First-principles data

Formula & Space group & Method & Remark & Formation energy from the elements [eV/atom] \\
\hline
Sr$_{2}$GeTe$_{5}$ & Cm & PET-OMat-S (machine-learned potential) & - & -0.8 \\
CaGaSi & Pmmm & optPBE-vdW & - & -0.5 \\
LaAuS$_{2}$ & C2/m & r²SCAN & - & -1.6 \\
Sr4Te2Br3Cl & Cm & r2SCAN+D3(BJ) & - & -2.4 \\
SrMg2PtGa & I4mm & HSE & doubtful: it includes the strain energy of another functional's geometry & -0.6 \\
Rh$_{2}$AgZn$_{3}$ & Cmmm & SevenNet-l3i5 (machine-learned potential) & - & -0.3 \\
TaZrCrRu & P4mm & rev-vdW-DF2 & doubtful: it includes the strain energy of another functional's geometry & -0.2 \\
Ta$_{3}$Se & Pm-3n & SevenNet-l3i5 (machine-learned potential) & - & 0.0 \\